First-principles data

Task: estimate the r2SCAN meta-GGA result for a neutral P vacancy in CuInO(PO4) in Pnma (P-rich).
Answer: E_f 12.90 eV